Simulation summary

Within r2SCAN ΔSCF on r2SCAN+rVV10 geometries, an N atom (bonded to 2 H and N, and to Hf of the surface; one of 2 alike) of intact adsorbed N2H4 on amorphous HfO2 with 6.7 F per nm² (coverage 0.84 per nm²) (remark: not checked against measurements; one small patch, and a learned potential made the glass; the surface is metastable, as it has a lower form; a bond of the surface opens) is found to have a ΔEB(N 1s) relative to N coordinated by 2 H and one N in N2H4 gas of 1.50 eV, an initial-state N 1s binding energy shift with respect to N bound to 2 H and another N in gaseous N2H4 of 3.15 eV and a final-state contribution to the N 1s core-level shift relative to N bonded to 2 H and N in gas-phase N2H4 of -1.65 eV. Within r2SCAN ΔSCF on HSE06 geometries, an N atom (bonded to 2 Si at 1.62 to 1.65 Å with an angle of 132°; 3.8 Å from the defect's centre; 2.6 Å into the amorphous Si3N4 from the interface) at a Si dangling bond (backed by two N and one O) with As in place of the Si (charge -2; at the interface) in a stack of SiO2 film on Si3N4 (remark: atoms' shifts narrowly missed their lab check; one small model of the interface) is found to have a N 1s core-level shift (CLS) referenced to the same atom in the defect-free cell of -2.99 eV.